DFT results

a (110)-oriented LiScSi2O6 clinopyroxene surface (space group C2/c, no. 15) (O termination above Sc, from the bulk band edges) was studied in DFT-r2SCAN, where its EA equals 2.3 eV. a (0001)-oriented TeSe2 surface (space group R-3m, no. 166) (Se termination above Te, from the bulk band edges) was studied in r2SCAN+rVV10, where its EA equals 5.3 eV. a (10-11)-oriented Sc3MoO6 surface (space group R-3, no. 148) (half a layer of Mo termination above O, from the bulk band edges) was studied in r2SCAN+U, where its EA equals 2.0 eV. Within DFT-HSE06, the (10-4) surface of Ge7Si9 (space group P1) (ending in Ge4Si4 over Ge3Si5, from the bulk band edges) is found to have an EA of 4.0 eV. Within DFT-HSE06, a (1-10)-oriented Tl3SbS4 surface (space group P-1, no. 2) (Tl termination above Tl and S, from the bulk band edges) is found to have an EA of 3.3 eV. a (20-1)-oriented Ge3As2P surface (space group C2/m, no. 12) (P termination above 2 As, from the bulk band edges) was studied in DFT-HSE06, where its EA equals 3.9 eV. Within r2SCAN+U, a (013)-oriented MgAlCrO4 surface (space group Imma, no. 74) (half a layer of Cr termination above 2 O, from the bulk band edges) is found to have an EA of 2.2 eV. Within DFT-HSE06, the (010) surface of Ba8Al10O5(BO3)12 (space group P-1) (ending in half a plane of Ba2O2 over half a plane of Ba2O2 and B, from the bulk band edges) is found to have an EA of -0.6 eV. Within DFT-HSE06, the (100) surface of HgAl2S4 (space group I-4) (ending in half a plane of S over half a plane of S and HgAl2, from the bulk band edges) is found to have an EA of 4.8 eV. a (001)-oriented marcasite lithium superoxide surface (LiO2 termination above LiO2, from the bulk band edges) was studied in DFT-HSE06, where its EA equals 3.7 eV. a (110)-oriented C6H4Cl3CsN2O3 surface (space group P21/m, no. 11) (half a layer of H termination above 2 H, N, O, half a layer of H and OCl, from the bulk band edges) was studied in r2SCAN+rVV10, where its EA equals 1.6 eV. Within DFT-r2SCAN, the (010) surface of CaCu2O4 (space group Pmna) (ending in half a plane of O over Cu, from the bulk band edges) is found to have an EA of 6.6 eV. The (101) surface of SrCrF4 (space group I4/mcm) (ending in F over Cr, from the bulk band edges) was studied in r2SCAN+U, where its EA equals 2.1 eV. Within DFT-HSE06, a (001)-oriented ordered Mg0.25Cd0.75Te surface (space group I-42m, no. 121) (half a layer of Cd termination above 2 Te, from the bulk band edges) is found to have an EA of 3.7 eV. a (11-20)-oriented Ag3AsSe3 surface (space group R3c, no. 161) (Ag termination above AgSe, from the bulk band edges) was studied in DFT-HSE06, where its EA equals 3.6 eV. a (110)-oriented CuMnCrO4 surface (space group Imma, no. 74) (Cu termination above 2 O, from the bulk band edges) was studied in DFT-r2SCAN, where its EA equals 4.0 eV.